Computed values

Calculations on ErAgS2 (I41md) with DFT-HSE06 (remark: 4f levels left out) yield a theoretical band gap of 1.89 eV. With DFT-HSE06, we obtain for C6H10N4O6 (C2/c) a theoretical band gap of 5.11 eV. Calculations on Hf6PdAs2 (P-62m) with DFT-r2SCAN yield a theoretical band gap of 0.00 eV. Calculations on BeSnAsP (I212121) with GW (G0W0 from r2SCAN) yield a theoretical band gap of 1.56 eV.